When a sulfur interstitial (S(i)) in TiSi2 (space group Cmcm, orthorhombic) (competing low-energy geometry with off-lattice host Si, S coordination: 2 Si + 3 Ti, d(S–nearest ideal Si site) = 1.13 Å) is calculated with r²SCAN, the S vibrational energy ħω (lowest of three modes, frozen host lattice) is 39 meV, the energy quantum of the second-highest of the three localised sulfur vibrations with the host held fixed is 54 meV and the highest of the three localised-mode energies of sulfur (frozen host) is 56 meV. We ran r²SCAN on an excess Mg atom in non-crystalline Na2Si2O5 (charge state 0, averaged over the lowest-energy site in each cell) (remark: this method missed its lab check; a learned potential made the glass) and found that its separation of the magnesium atom from its closest neighbor is 1.93 Å. We ran RPBE//r2SCAN+rVV10 on the reaction Zn(C2H5)2(g) → ZnC2H5* + C2H5* (dissociative adsorption; ZnC2H5 goes to the P atom and C2H5 to the Ga atom) at two bonded surface atoms (bare Ga and bare P) on clean GaP(110) surface (1.25 nm² supercell) (remark: not checked against measurements) and found that its reactant adsorption energy (negative if bound) is 0.30 eV and its reaction energy ΔE (separated reactants → product) is -0.52 eV. When Ge–Si bond cleavage in GeH2F-SiH3 (a cluster model of SiGe) by F⁻ in aqueous solution (1 M etchant, 3 more waters treated explicitly, associative channel, distinct from the lowest-lying path found) is calculated with ωB97M-V/C-PCM//B3LYP-D4 (remark: this method missed its lab check; rough, as a constrained structure stands in for a saddle; ωB97M-V's barriers for Ge and SiGe are far above those from measured etch rates), the effective activation Gibbs energy at 25 °C (maximum rise above the lowest preceding minimum, reactants included) is 137.8 kJ/mol.